| Formula | Space group | Case | Method | Remark | Result |
|---|---|---|---|---|---|
| SiC | No. 186 | decohesion between adjacent (10-11) planes, 4H crystal split into Si- and C-terminated halves between atomic planes separated by 0.48 Å | r2SCAN | may depend on the slab's thickness | largest local moment μ_max in the unrelaxed, widely separated halves 0.89 μB |
| CoSi | P213 | free-standing 1.1 nm thick (100) film, 20 atomic layers, both faces Co/Si-terminated and cut 0.87 Å above the next Co/Si layer, with 5.2 O atoms/nm² adsorbed in an ordered layer on the top face | RPBE on rescaled r2SCAN geometries | another spin state competes | largest local magnetic moment on any atom 0.71 μB; minimum local magnetic moment (negative if antiparallel to the largest) -0.02 μB; sum of local magnetic moments per 21-atom cell 1.64 μB |
| Co | No. 225 | freestanding 2.2-nm-thick (111)-oriented thin film, 11 ML thick | PBEsol | - | largest local magnetic moment on any atom 1.70 μB; minimum local magnetic moment (negative if antiparallel to the largest) 1.60 μB; sum of local magnetic moments per 11-atom cell 17.89 μB |
| TiAl | No. 123 | decohesion between adjacent (001) planes, L1_0 structure, cleaved between layers 2.03 Å apart into Ti- and Al-terminated surfaces | r2SCAN | r2SCAN probably overstates the clean faces' magnetism | max. atomic magnetic moment (rigid opening displacement δ = 0.45 Å) 0.75 μB; max. atomic magnetic moment (rigid opening displacement δ = 0.6 Å) 0.76 μB; max. atomic magnetic moment (rigid opening displacement δ = 0.8 Å) 0.77 μB; max. atomic magnetic moment (rigid opening displacement δ = 1.05 Å) 0.78 μB; max. atomic magnetic moment (rigid opening displacement δ = 1.4 Å) 0.78 μB; max. atomic magnetic moment (rigid opening displacement δ = 1.9 Å) 0.78 μB |
| TaP | No. 109 | isolated [110] wire in vacuum, 0.41 nm in diameter,, 4 atoms per unit cell, composition Ta2P2 | PBEsol on rescaled r2SCAN geometries | - | largest local magnetic moment on any atom 0.59 μB; minimum local magnetic moment (negative if antiparallel to the largest) -0.58 μB; sum of local magnetic moments per 4-atom cell 0.01 μB |
| Os | No. 194 | isolated [0001] wire in vacuum, 1.5 nm in diameter,, 54 atoms in one repeat length | r2SCAN | magnetic here, unlike the bulk, perhaps spuriously; functionals differ widely on its moments | largest local magnetic moment on any atom 0.88 μB; minimum local magnetic moment (negative if antiparallel to the largest) -0.63 μB; sum of local magnetic moments per 54-atom cell 7.80 μB |
| NiSi2 | No. 225 | freestanding 0.62-nm-thick (111)-oriented thin film, 6 atomic layers, Si termination top and bottom, bulk-truncated d12(Si–Ni) = 0.78 Å, ordered H adatoms (8 nm⁻²) on the top face only | PBEsol on rescaled r2SCAN geometries | - | largest local magnetic moment on any atom 0.07 μB; minimum local magnetic moment (negative if antiparallel to the largest) 0.00 μB; sum of local magnetic moments per 7-atom cell 0.15 μB |
| Ir | No. 225 | freestanding 1.09-nm-thick (110)-oriented thin film, 8 ML thick | PBEsol on rescaled r2SCAN geometries | a lower magnetic state may have been missed; functionals differ widely on its moments | largest local magnetic moment on any atom 0.00 μB |
| TiN | No. 225 | freestanding 0.21-nm-thick (100)-oriented thin film, 1-atom-thick layer | RPBE on rescaled r2SCAN geometries | - | largest local magnetic moment on any atom 0.73 μB; minimum local magnetic moment (negative if antiparallel to the largest) -0.08 μB; sum of local magnetic moments per 2-atom cell 0.65 μB |
| W | No. 229 | isolated [110] wire in vacuum, 0.6 nm in diameter,, 8 atoms in one repeat length | r2SCAN | magnetic here, unlike the bulk, perhaps spuriously | largest local magnetic moment on any atom 0.14 μB; minimum local magnetic moment (negative if antiparallel to the largest) 0.00 μB; sum of local magnetic moments per 8-atom cell 0.56 μB |
| Mo | No. 229 | freestanding 0.63-nm-thick (100)-oriented thin film, 4 atomic layers thick, top surface covered by an ordered nitrogen overlayer at 10.1 atoms nm⁻² | PBEsol on rescaled r2SCAN geometries | functionals differ widely on its moments | largest local magnetic moment on any atom 0.15 μB; minimum local magnetic moment (negative if antiparallel to the largest) 0.00 μB; sum of local magnetic moments per 5-atom cell 0.22 μB |
| NbAs | No. 109 | freestanding 1.77-nm-thick (001)-oriented thin film, asymmetric slab of 12 atomic layers, Nb-terminated top surface | PBEsol on rescaled r2SCAN geometries | - | largest local magnetic moment on any atom 0.77 μB; minimum local magnetic moment (negative if antiparallel to the largest) -0.02 μB; sum of local magnetic moments per 12-atom cell 0.78 μB |
| NiAl | No. 221 | isolated [110] wire in vacuum, 0.47 nm in diameter,, 6 atoms per unit cell, composition Al3Ni3 | PBEsol on rescaled r2SCAN geometries | functionals differ widely on its moments; its moments gain little, and may vanish with more k-points | largest local magnetic moment on any atom 0.00 μB |
| Ru | No. 194 | isolated [2-1-10] wire in vacuum, 0.44 nm in diameter,, 3 atoms in one repeat length | PBEsol on rescaled r2SCAN geometries | - | largest local magnetic moment on any atom 0.77 μB; minimum local magnetic moment (negative if antiparallel to the largest) 0.54 μB; sum of local magnetic moments per 3-atom cell 1.85 μB |
| TaAs | No. 109 | freestanding 1.8-nm-thick (112)-oriented thin film, asymmetric slab of 16 atomic layers, Ta-terminated top surface | r2SCAN | magnetic here, unlike the bulk, perhaps spuriously; functionals differ widely on its moments | largest local magnetic moment on any atom 0.57 μB; minimum local magnetic moment (negative if antiparallel to the largest) -0.02 μB; sum of local magnetic moments per 32-atom cell 2.30 μB |
| Ta | No. 229 | freestanding 1.81-nm-thick (111)-oriented thin film, 19 ML thick | r2SCAN | magnetic here, unlike the bulk, perhaps spuriously; functionals differ widely on its moments | largest local magnetic moment on any atom 0.68 μB; minimum local magnetic moment (negative if antiparallel to the largest) -0.24 μB; sum of local magnetic moments per 19-atom cell 1.55 μB |
| NbSi2 | No. 180 | freestanding 0.22-nm-thick (0001)-oriented thin film, 1-atom-thick layer | RPBE on rescaled r2SCAN geometries | - | largest local magnetic moment on any atom 1.29 μB; minimum local magnetic moment (negative if antiparallel to the largest) 0.00 μB; sum of local magnetic moments per 3-atom cell 1.29 μB |
| Rh | Fm-3m | free-standing 1.21 nm diameter [100] nanowire, 32 atoms per repeat | r2SCAN | magnetic here, unlike the bulk, perhaps spuriously; functionals differ widely on its moments | largest local magnetic moment on any atom 0.98 μB; minimum local magnetic moment (negative if antiparallel to the largest) -0.88 μB; sum of local magnetic moments per 32-atom cell 3.52 μB |
| RuSi | No. 221 | isolated [100] wire in vacuum, 0.81 nm in diameter,, 12 atoms per unit cell, composition Ru6Si6 | RPBE on rescaled r2SCAN geometries | functionals differ widely on its moments; its moments gain little, and may vanish with more k-points | largest local magnetic moment on any atom 0.00 μB |
| WC | No. 187 | isolated [2-1-10] wire in vacuum, 1.54 nm in diameter,, 52 atoms per unit cell, composition W26C26 | RPBE on rescaled r2SCAN geometries | functionals differ widely on its moments; its moments gain little, and may vanish with more k-points | largest local magnetic moment on any atom 0.08 μB; minimum local magnetic moment (negative if antiparallel to the largest) -0.06 μB; sum of local magnetic moments per 52-atom cell 0.14 μB |
| Nb | No. 229 | isolated [110] wire in vacuum, 1.34 nm in diameter,, 36 atoms in one repeat length | RPBE on rescaled r2SCAN geometries | functionals differ widely on its moments | largest local magnetic moment on any atom 0.09 μB; minimum local magnetic moment (negative if antiparallel to the largest) -0.01 μB; sum of local magnetic moments per 36-atom cell 0.79 μB |
| Al3Sc | No. 221 | isolated [111] wire in vacuum, 0.61 nm in diameter,, 12 atoms per unit cell, composition Al9Sc3 | r2SCAN | magnetic here, unlike the bulk, perhaps spuriously; functionals differ widely on its moments; another spin state competes | largest local magnetic moment on any atom 0.46 μB; minimum local magnetic moment (negative if antiparallel to the largest) 0.01 μB; sum of local magnetic moments per 12-atom cell 2.13 μB |
| RuAl | Pm-3m | free-standing 1.9 nm thick (110) film, 9 atomic layers, with 7.9 O atoms/nm² adsorbed in an ordered layer on the top face | r2SCAN | magnetic here, unlike the bulk, perhaps spuriously; functionals differ widely on its moments | largest local magnetic moment on any atom 0.55 μB; minimum local magnetic moment (negative if antiparallel to the largest) -0.06 μB; sum of local magnetic moments per 19-atom cell 1.21 μB |
| CoSi2 | No. 225 | isolated [100] wire in vacuum, 0.85 nm in diameter,, 24 atoms per unit cell, composition Co8Si16 | PBEsol on rescaled r2SCAN geometries | functionals differ widely on its moments | largest local magnetic moment on any atom 0.00 μB |